HfIrSi in P-62m
functional: PET-OMat-S (machine-learned potential)
G_VRH: 102.8 GPa
E_Hill: 265.0 GPa
stiffness matrix element C11: 367.0 GPa
stiffness matrix element C12: 134.6 GPa
stiffness matrix element C13: 150.5 GPa
stiffness matrix element C33: 288.4 GPa

ordered PtPdGe0.5Si1.5 in No. 6
functional: PET-OMAD-S (machine-learned potential)
G_VRH: 61.78 GPa
E_Hill: 164.7 GPa

TiRu in No. 221, on the lattice of RuAl
functional: PET-OMat-S (machine-learned potential)
G_VRH: 134.7 GPa
E_Hill: 348.8 GPa
stiffness matrix element C11: 516.3 GPa
stiffness matrix element C12: 167.6 GPa
stiffness matrix element C44: 113.2 GPa
Poisson's ratio νH in the Hill approximation: 0.295

ScBi2SbSe6 in R3m
functional: PET-OMAD-S+D3(BJ) (machine-learned potential)
G_VRH: 24.09 GPa
E_Hill: 61.51 GPa
stiffness matrix element C11: 80.28 GPa
stiffness matrix element C12: 26.97 GPa
stiffness matrix element C13: 32.51 GPa
stiffness matrix element C33: 69.26 GPa

Na2TeO4 in No. 70
functional: DFT-PBE
G_VRH: 15.20 GPa
E_Hill: 39.33 GPa
Poisson's ratio νH in the Hill approximation: 0.293
vL (polycrystal): 3.869 km s⁻¹
isotropic aggregate VS: 2.092 km s⁻¹

ZrHf2C2N in No. 107
functional: PET-MAD-S 1.6 (machine-learned potential)
G_VRH: 165.2 GPa
E_Hill: 393.8 GPa
stiffness matrix element C11: 419.1 GPa
stiffness matrix element C12: 151.4 GPa
stiffness matrix element C13: 69.73 GPa
stiffness matrix element C33: 498.4 GPa

ordered InP0.25As0.25Sb0.5 in No. 25
functional: PET-OMat-S (machine-learned potential)
G_VRH: 21.53 GPa
E_Hill: 55.35 GPa
Poisson's ratio νH in the Hill approximation: 0.286
estimated Vickers hardness (empirical correlation): 3.250 GPa
vL (polycrystal): 3.704 km s⁻¹
isotropic aggregate VS: 2.029 km s⁻¹

AlFeO3 in No. 155
functional: MACE-MPA-0 (machine-learned potential)
remark: not the ground state
G_VRH: 86.55 GPa
E_Hill: 219.0 GPa
stiffness matrix element C11: 283.4 GPa
stiffness matrix element C12: 115.9 GPa
stiffness matrix element C13: 81.42 GPa
stiffness matrix element C33: 278.0 GPa

GaScO3 in No. 155
functional: DFT-PBE
G_VRH: 77.34 GPa
E_Hill: 203.4 GPa
stiffness matrix element C11: 313.7 GPa
stiffness matrix element C12: 146.8 GPa
stiffness matrix element C13: 116.0 GPa

ordered Sc0.5In0.5N in No. 166
functional: MACE-MPA-0+D3(BJ) (machine-learned potential)
G_VRH: 108.2 GPa
E_Hill: 270.8 GPa
stiffness matrix element C11: 372.3 GPa
stiffness matrix element C12: 126.8 GPa
stiffness matrix element C13: 89.48 GPa
stiffness matrix element C33: 296.5 GPa

MgGeN2 in No. 160
functional: PBEsol+D3(BJ)
G_VRH: 66.52 GPa
E_Hill: 172.0 GPa
stiffness matrix element C11: 256.1 GPa
stiffness matrix element C12: 95.40 GPa
stiffness matrix element C13: 59.68 GPa
stiffness matrix element C33: 304.3 GPa

Cu in Fm-3m
functional: GFN1-xTB (tight binding)
G_VRH: 17.19 GPa
E_Hill: 47.78 GPa
stiffness matrix element C11: 86.68 GPa
stiffness matrix element C12: 65.09 GPa
stiffness matrix element C44: 23.47 GPa
observed: shear modulus = 44 GPa (fcc), Young's modulus = 124 GPa (wire), C11 = 168.4 GPa (fcc), C12 = 121 GPa (single crystal, 300 K), C44 = 75.8 GPa (fcc)

Zn4CuO5 in No. 44
functional: MACE-MPA-0 (machine-learned potential)
G_VRH: 31.16 GPa
E_Hill: 86.19 GPa
Poisson's ratio νH in the Hill approximation: 0.383
vL (polycrystal): 5.495 km s⁻¹
isotropic aggregate VS: 2.393 km s⁻¹
θD^el: 348.0 K

CuAlW2O8 in P2
functional: SevenNet-0 (machine-learned potential)
G_VRH: 44.51 GPa
E_Hill: 122.2 GPa
Poisson's ratio νH in the Hill approximation: 0.372
vL (polycrystal): 5.424 km s⁻¹
isotropic aggregate VS: 2.446 km s⁻¹
θD^el: 370.4 K

BiSbTe3 in No. 160
functional: DFT (LDA)
G_VRH: 25.54 GPa
E_Hill: 63.66 GPa
stiffness matrix element C11: 82.72 GPa
stiffness matrix element C12: 21.94 GPa
stiffness matrix element C13: 29.53 GPa

AlGaIn4As6 in No. 8
functional: PET-MAD-S 1.6 (machine-learned potential)
G_VRH: 29.77 GPa
E_Hill: 76.43 GPa
Poisson's ratio νH in the Hill approximation: 0.284
estimated Vickers hardness (empirical correlation): 4.496 GPa
vL (polycrystal): 4.329 km s⁻¹
isotropic aggregate VS: 2.380 km s⁻¹

Ni9CoFeMn in No. 38
functional: PET-OMat-S (machine-learned potential)
G_VRH: 91.74 GPa
E_Hill: 234.7 GPa

CdCaPCl in No. 25
functional: DFT-PBE
G_VRH: 22.02 GPa
E_Hill: 55.82 GPa
Poisson's ratio νH in the Hill approximation: 0.268
vL (polycrystal): 4.309 km s⁻¹
isotropic aggregate VS: 2.427 km s⁻¹
θD^el: 277.5 K

Ni7Co2Fe2Cr in No. 115
functional: MACE-MPA-0 (machine-learned potential)
G_VRH: 107.9 GPa
E_Hill: 275.1 GPa
stiffness matrix element C11: 304.0 GPa
stiffness matrix element C12: 152.1 GPa
stiffness matrix element C13: 154.6 GPa
stiffness matrix element C33: 301.4 GPa

AsSbSeTe2 in No. 11
functional: PET-OMAD-S+D3(BJ) (machine-learned potential)
G_VRH: 21.85 GPa
E_Hill: 57.46 GPa
Poisson's ratio νH in the Hill approximation: 0.315
vL (polycrystal): 3.453 km s⁻¹
isotropic aggregate VS: 1.796 km s⁻¹
θD^el: 201.9 K

rock-salt LaO
functional: PET-MAD-S 1.6 (machine-learned potential)
G_VRH: 62.79 GPa
E_Hill: 159.0 GPa
stiffness matrix element C11: 233.8 GPa
stiffness matrix element C12: 53.19 GPa
stiffness matrix element C44: 49.06 GPa
Poisson's ratio νH in the Hill approximation: 0.266

KBiSn2O6 in P4/mmm
functional: MACE-MPA-0 (machine-learned potential)
G_VRH: 74.08 GPa
E_Hill: 189.3 GPa
stiffness matrix element C11: 245.7 GPa
stiffness matrix element C12: 75.33 GPa
stiffness matrix element C13: 87.51 GPa
stiffness matrix element C33: 289.9 GPa

MnFeCo6 in P4/mmm
functional: PET-OMat-S (machine-learned potential)
G_VRH: 76.73 GPa
E_Hill: 182.8 GPa
stiffness matrix element C11: 232.2 GPa
stiffness matrix element C12: -7.16 GPa
stiffness matrix element C13: 72.55 GPa
stiffness matrix element C33: 146.2 GPa

Al3Sc3YN7 in No. 160
functional: PET-OMAD-S (machine-learned potential)
G_VRH: 148.1 GPa
E_Hill: 359.3 GPa
stiffness matrix element C11: 425.2 GPa
stiffness matrix element C12: 119.1 GPa
stiffness matrix element C13: 76.45 GPa
stiffness matrix element C33: 481.2 GPa